DFT results

| compound | space group | system | functional | remark | result |
|---|---|---|---|---|---|
| Ni3Al | Pm-3m | P trapped at a vacancy of Ni, P next to 8 Ni and 4 Al | PBEsol on rescaled r²SCAN geometries | not checked against measurements; run without spin, though r2SCAN would give the crystal moments | binding energy of interstitial phosphorus to the vacancy excluding ZPE (positive for attraction) 3.11 eV; E$_b$(P–vacancy) for interstitial P (positive = bound, incl. r²SCAN ZPE) 3.15 eV |
| zinc-blende indium(III) phosphide | F-43m | complex formed by a Si substitutional on In and a vacancy on the In sublattice, charge -1, spin 1/2, about C1 symmetry, nucleus: P with 3 In at 2.55 to 2.56 Å, with the most spin | DFT-HSE06 | the isotropic part lacks core polarization | A$_{iso}$(³¹P) 322 MHz; dipolar ³¹P hyperfine coupling T (A∥ = A$_{iso}$ + 2T) 236 MHz |
| Si(100)-2×1 fully terminated by H–Si–Si–H dimers | - | reaction Si-H* + Pt(acac)2 → Si-Pt(acac)* + Hacac (ligand exchange on a hydrogen-ended surface), A$_{cell}$ = 1.18 nm² | r²SCAN+rVV10 | crowded by its periodic images | ZPE correction to the activation energy relative to the adsorbed state -0.06 eV; ΔE$_{ZPE}$ of the TS, referenced to infinitely separated reactants -0.05 eV |
| a-InGaZnO$_4$ (cooling rate 3 K/ps) | - | In atom (with a share of the trapped electrons; neighbours O at 2.27, 2.31 and 2.37 Å; nearest metal Zn at 3.00 Å; 2.82 Å from the defect) at interstitial H (charge -1; as a hydroxyl; nearest metals Ga at 2.3 Å, Zn at 2.4 Å, Zn at 2.5 Å, Zn at 2.6 Å and In at 2.6 Å) | LAK on r²SCAN geometries | such values missed their lab check, which had only other elements; a learned potential made the glass; it may ionize in a larger cell; metals trap two of the electrons, and in HSE06 such forms are almost never as stable as charge +1 | QCC C_Q for In-115 179 MHz; asymmetry parameter of the nuclear quadrupole interaction 0.56 |